an O vacancy with added 2 H near the interface of monoclinic HfO2(001) on amorphous SiO2, 2.5 Å into the monoclinic HfO2 from interface 1
functional: HSE06
remark: one site in one model; a metastable level; this method missed its lab check
(+2/+1) charge transition level above the VBM of monoclinic HfO₂: 4.43 eV
(+1/0) charge transition level above the VBM of monoclinic HfO₂: 2.87 eV
(0/-1) charge transition level above the VBM of monoclinic HfO₂: 5.28 eV
(-1/-2) charge transition level above the VBM of monoclinic HfO₂: 5.11 eV